{"formula": "(010) Ti₄MgN₅ surface", "sg": "No. 71", "xc": "BEEF-vdW, on RPBE's structures", "adsorption energy ΔE_ads of CO calculated with the BEEF-vdW functional [eV]": -0.47}
{"formula": "Pt8Ge", "sg": "I4/mmm", "case": "(301) surface", "xc": "BEEF-vdW, on RPBE's structures", "adsorption energy ΔE_ads of CO calculated with the BEEF-vdW functional [eV]": -1.50}
{"formula": "(101̄2) SnZnMg surface", "sg": "No. 186", "case": "slab: large", "xc": "BEEF-vdW, on RPBE's structures", "adsorption energy ΔE_ads of CO calculated with the BEEF-vdW functional [eV]": -0.42}
{"formula": "(100) cubic perovskite NbBaO₃ surface", "sg": "No. 221", "xc": "BEEF-vdW, on RPBE's structures", "adsorption energy ΔE_ads of CO calculated with the BEEF-vdW functional [eV]": -1.11}
{"formula": "Li6Pt2Cu", "sg": "R-3m", "case": "(11-20) surface", "xc": "BEEF-vdW, on RPBE's structures", "adsorption energy ΔE_ads of CO calculated with the BEEF-vdW functional [eV]": -1.20}
{"formula": "(001) Rh₄CaP₃ surface", "sg": "No. 123", "xc": "BEEF-vdW, on RPBE's structures", "adsorption energy ΔE_ads of CO calculated with the BEEF-vdW functional [eV]": -1.14}
{"formula": "(001) MoTaN surface", "sg": "No. 129", "case": "slab: large", "xc": "BEEF-vdW, on RPBE's structures", "adsorption energy ΔE_ads of CO calculated with the BEEF-vdW functional [eV]": -0.864}
{"formula": "(100) RuNi₃V₄Zr₄ surface", "sg": "No. 38", "xc": "BEEF-vdW, on RPBE's structures", "adsorption energy ΔE_ads of CO calculated with the BEEF-vdW functional [eV]": -2.64}
{"formula": "(101̄) TaZr₂C₂ surface", "sg": "No. 15", "xc": "BEEF-vdW, on RPBE's structures", "adsorption energy ΔE_ads of CO calculated with the BEEF-vdW functional [eV]": -3.52}
{"formula": "(201̄) Zr₄HfN surface", "sg": "No. 15", "case": "slab: large", "xc": "BEEF-vdW, on RPBE's structures", "adsorption energy ΔE_ads of CO calculated with the BEEF-vdW functional [eV]": -3.09}
{"formula": "(110) V₄TaHf surface", "sg": "No. 123", "case": "slab: large", "xc": "BEEF-vdW, on RPBE's structures", "adsorption energy ΔE_ads of CO calculated with the BEEF-vdW functional [eV]": -3.05}
{"formula": "(001) TaZrN surface", "sg": "No. 129", "xc": "BEEF-vdW, on RPBE's structures", "adsorption energy ΔE_ads of CO calculated with the BEEF-vdW functional [eV]": -0.79}